Computed values

According to r2SCAN meta-GGA, monoclinic Cu2GeS3 in Cc has a volume per atom of 18.3 Å³ per atom.